{"formula": "MnCu₂Cs₃Br₉", "sg": "P3̄m1, No. 164", "xc": "r2SCAN+U+rVV10", "formation energy [eV/atom]": -1.26}